{"compound": "BaSr3Pt4Te4", "space_group": "C2/m", "method": "r2SCAN", "min. Ba–1NN distance [Å]": 3.495, "longest Ba–X distance (X = first-shell neighbor) [Å]": 3.517}
{"compound": "BaAgN", "space_group": "C2/c", "method": "r2SCAN", "min. Ba–1NN distance [Å]": 2.762, "longest Ba–X distance (X = first-shell neighbor) [Å]": 2.951}
{"compound": "Ba2BiSbO6", "space_group": "R-3", "system": "+1% biaxial strain in the (0001) plane", "method": "HSE06", "remark": "doubtful: two programs disagree under PBEsol", "min. Ba–1NN distance [Å]": 2.772, "longest Ba–X distance (X = first-shell neighbor) [Å]": 2.772}
{"compound": "Ba6Ni5O15", "space_group": "R32", "method": "r2SCAN", "remark": "doubtful: two programs disagree under PBEsol", "min. Ba–1NN distance [Å]": 2.563}
{"compound": "BaTi2AlO6", "space_group": "Cm", "method": "r2SCAN", "min. Ba–1NN distance [Å]": 2.438, "longest Ba–X distance (X = first-shell neighbor) [Å]": 2.625}